DFT results

Ba4SrBi3O12 in C2/m was studied in r²SCAN, where its electrons per atom (filled shells, O 2p) equals 5.1 and its band centre from the Fermi level (filled shells, O 2p) equals -2.57 eV.
Within r²SCAN, Ir5Zn2GeB2 in P4/mbm is found to have an electrons per atom (filled shells, Ir 5d) of 8.1, a band centre from the Fermi level (filled shells, Ir 5d) of -3.75 eV, an electrons per atom (filled shells, Zn 3d) of 10, a band centre from the Fermi level (filled shells, Zn 3d) of -7.67 eV, an electrons per atom (filled shells, Ge 4s) of 1.3 and a band centre from the Fermi level (filled shells, Ge 4s) of -10.82 eV.
Within r²SCAN+U, SrV(AsO4)2 in C2/m is found to have an electrons per atom (filled shells, O 2p) of 5.0 and a band centre from the valence band top (filled shells, O 2p) of -3.12 eV.
Within r²SCAN, La3Pd2Ga9 in Immm is found to have an electrons per atom (filled shells, Ga 4s) of 1.0, a band centre from the Fermi level (filled shells, Ga 4s) of -6.72 eV, an electrons per atom (filled shells, Ga 4p) of 2.0 and a band centre from the Fermi level (filled shells, Ga 4p) of -3.16 eV.
Within r²SCAN, SrZn2O3 in Immm is found to have an electrons per atom (filled shells, Zn 3d) of 9.9, a band centre from the valence band top (filled shells, Zn 3d) of -5.18 eV, an electrons per atom (filled shells, O 2p) of 5.4 and a band centre from the valence band top (filled shells, O 2p) of -2.82 eV.
Within r²SCAN, Fe14ZnAl in P4/mmm is found to have an electrons per atom (filled shells, Fe 3d) of 6.8, a band centre from the Fermi level (filled shells, Fe 3d) of -2.40 eV, an electrons per atom (filled shells, Zn 3d) of 9.9, a band centre from the Fermi level (filled shells, Zn 3d) of -7.39 eV, an electrons per atom (filled shells, Al 3p) of 2.8 and a band centre from the Fermi level (filled shells, Al 3p) of -3.66 eV.
Within r²SCAN, chalcopyrite InGaP2 in I-42d is found to have an electrons per atom (filled shells, In 5s) of 1.0, a band centre from the valence band top (filled shells, In 5s) of -5.95 eV, an electrons per atom (filled shells, In 5p) of 1.7, an electrons per atom (filled shells, Ga 4s) of 1.0, a band centre from the valence band top (filled shells, Ga 4s) of -7.20 eV and an electrons per atom (filled shells, Ga 4p) of 1.9.
Within r²SCAN+rVV10, C15H9NO6 in P21/m is found to have an electrons per atom (filled shells, C 2p) of 2.6, a band centre from the valence band top (filled shells, C 2p) of -5.37 eV, an electrons per atom (filled shells, H 1s) of 0.6, a band centre from the valence band top (filled shells, H 1s) of -6.44 eV, an electrons per atom (filled shells, O 2p) of 4.4 and a band centre from the valence band top (filled shells, O 2p) of -4.43 eV.
Within r²SCAN, Ni12Al4C in P4/mmm is found to have an electrons per atom (filled shells, Ni 3d) of 8.8, a band centre from the Fermi level (filled shells, Ni 3d) of -2.21 eV, an electrons per atom (filled shells, Al 3p) of 2.4, a band centre from the Fermi level (filled shells, Al 3p) of -4.36 eV, an electrons per atom (filled shells, C 2p) of 3.5 and a band centre from the Fermi level (filled shells, C 2p) of -6.64 eV.
La2Rh3PtGa4 in P-4m2 was studied in r²SCAN, where its electrons per atom (filled shells, Pt 5d) equals 8.9, its band centre from the Fermi level (filled shells, Pt 5d) equals -3.82 eV, its electrons per atom (filled shells, Ga 4s) equals 1.1, its band centre from the Fermi level (filled shells, Ga 4s) equals -6.90 eV, its electrons per atom (filled shells, Ga 4p) equals 2.0 and its band centre from the Fermi level (filled shells, Ga 4p) equals -3.08 eV.
V12FePt3 in Pmmm was studied in r²SCAN, where its electrons per atom (filled shells, V 3d) equals 4.0, its band centre from the Fermi level (filled shells, V 3d) equals -1.88 eV, its electrons per atom (filled shells, Fe 3d) equals 6.7, its band centre from the Fermi level (filled shells, Fe 3d) equals -2.56 eV, its electrons per atom (filled shells, Pt 5d) equals 8.7 and its band centre from the Fermi level (filled shells, Pt 5d) equals -5.00 eV.
Within r²SCAN, Ag2V3TeS6 in Amm2 is found to have an electrons per atom (filled shells, Ag 4d) of 9.8, a band centre from the Fermi level (filled shells, Ag 4d) of -3.99 eV, an electrons per atom (filled shells, V 3d) of 3.9, a band centre from the Fermi level (filled shells, V 3d) of -2.40 eV, an electrons per atom (filled shells, Te 5s) of 1.9 and a band centre from the Fermi level (filled shells, Te 5s) of -11.05 eV.